Simulation summary

Compound  Case  Method  Remark  Hole Fermi energy Ev − EF of the undoped host at equal hole density in the rigid-band approximation [eV]  Electronic density of states at EF from the undoped band structure, held rigid with the same number of valence band holes [per eV per cm³]
heavily germanium-doped GaSb (F-43m, 1.1×10²¹ dopant atoms/cm³ on 6.25% of the antimony sites)  periodic array of neutral dopants, at the undoped r2SCAN+rVV10 lattice, no spin-orbit coupling  HSE06 on r2SCAN geometries  not checked against measurements  0.386  4.7e+21
InAlP2 (P-4m2) with Zn on 6.25% of the In sites (6.8×10²⁰ cm⁻³)  ordered alloy, periodic array of neutral dopants, at the undoped r2SCAN lattice, no spin-orbit coupling  HSE06 on r2SCAN geometries  not checked against measurements  0.219  6.5e+21